| Formula | Functional | Remark | Result |
|---|---|---|---|
| dissociation of adsorbed P2 into 2 adsorbed P atoms on Ir(111) | harmonic transition-state theory on r2SCAN+rVV10//rev-vdW-DF2 | the same calculation in rev-vdW-DF2 missed its lab check on barriers | 200 °C forward rate constant, log10(k/s⁻¹) 11.9; 300 °C forward rate constant, log10(k/s⁻¹) 12.0; 400 °C forward rate constant, log10(k/s⁻¹) 12.1; log10 of the reverse rate constant in s⁻¹ at 300 °C, per site at unit coverages 1.0 |
| gas-phase reaction InMe2Et → InMe2 + Et | ωB97M-V//PBE0-D3(BJ) | not checked against measurements | bond dissociation energy at 298 K (as an enthalpy) 245.4 kJ mol⁻¹; Gibbs free energy of reaction at 298 K and 1 bar 196 kJ mol⁻¹; Gibbs free energy of reaction at 500 K and 1 bar 160 kJ mol⁻¹; Gibbs free energy of reaction at 700 K and 1 bar 125 kJ mol⁻¹ |